an O vacancy in amorphous In-Zn oxide (In:Zn = 1:1), Fermi level at the conduction band minimum, against ½O2; HISS (remark: a learned potential made the glass; not checked against measurements); standard deviation over samples of the formation energy at the most stable site, charge +2 0.31 eV